Calculated properties

Ge3Si5 (space group Cm), at 6 GPa by HSE06@PBE → computed direct band gap 1.078 eV
Zn3S2Se (space group P3m1), (0001) biaxial strain, ε = -4.5% by Stillinger-Weber (force field) → strain-induced change in total energy 46.09 meV atom⁻¹, average in-plane stress (tensile positive) -9.765 GPa